## gold, slab model of the (111) surface, thickness ~12 Å, Pd replacing the outermost Au atoms
GGA-PBEsol results
computed band gap: 0.00 eV

## ordered Ge1.5Si1.5N4 [Pm, No. 6]
HSE results
computed band gap: 4.64 eV

## TiSiC2 [P3m1, No. 156]
GGA-PBE results
computed band gap: 1.03 eV

## MgCd3Se2Te2 [Pm, No. 6]
HSE06@PBE results
computed band gap: 1.27 eV